Calculated properties

According to r2SCAN (on a learned potential's structures, which DFT didn't relax again where its forces were small, with any size correction from that potential's own relaxations), Nb$_6$Mg$_3$O$_{11}$ (space group P$\bar{3}$m1) (ion: Cu, by: interstitial, directions: 1) has an E$_m$ (Cu_i, lowest-barrier path) of 1.252 eV.
According to r2SCAN meta-GGA, Sc$_2$AsSe (space group R$\bar{3}$m) has a total magnetic moment per atom of 0.00 μB per atom.
In the lab, Na3BN2 (P21/c) shows a density of 2.1 g/cm³ (monoclinic). According to r2SCAN+rVV10, Na$_3$BN$_2$ (space group P2$_1$/c) has a theoretical density of 2.22 g/cm3, a decomposition energy ΔE$_d$ (compound minus competing phases) of -149 meV/atom and a cohesive energy per atom of 3.88 eV/atom.
At the r2SCAN meta-GGA level, the (001) surface of BaAl2Ge2 (space group I4/mmm) shows a γ$_{surf}$ of 0.53 J/m².
At the the study of a defect (r2SCAN, against HSE06's band edges, with one trapped carrier's self-interaction removed) level, a Cd-on-Ga substitution (CdGa) in Ga$_2$SrO$_4$ (space group P2$_1$/c) shows a mid-gap defect formation energy in the most favourable chemical-potential limit of 1.49 eV.
At the the study of adsorption in the RPA (on RPBE's orbitals and r2SCAN+rVV10's structures) level, the (001) surface plane of AlCd$_2$AgTe$_4$ (space group I$\bar{4}$2m) (sites: 1) shows a CO adsorption energy (RPA) of -0.03 eV.
According to r2SCAN+rVV10, the (101) surface plane of SrTeO$_4$ (space group P2$_1$/c) has a γ$_{surf}$ of 0.80 J/m².
According to r2SCAN+rVV10, Ti4Zn2N (space group Fd-3m) has an average volume per atom of 13.7 Å3/atom.
According to BEEF-vdW against the same mixture relaxed again, VZrN (space group P4/nmm) (compare: mixture) has a reaction energy for formation from competing phases with the BEEF-vdW functional of -35 meV/atom.
According to r2SCAN meta-GGA, ZnPt$_6$Ta (space group P4/mmm) has an elastic shear modulus of 97 GPa and a Young's modulus of elasticity of 258 GPa.
According to r2SCAN meta-GGA, Ir$_5$Fe$_3$ (space group Cmmm) has a theoretical density of 17.25 g/cm3, a decomposition energy ΔE$_d$ (compound minus competing phases) of 42 meV/atom, a cohesive energy per atom of 6.32 eV/atom and a density of states at the Fermi level of 0.82 per eV per atom.
According to r2SCAN+rVV10, without spin-orbit coupling, averaged at 300 K, over all directions, Zn$_2$Sr$_2$As$_3$ (space group C2/m) has a mean hole effective mass m$_h$* of 0.41 m0.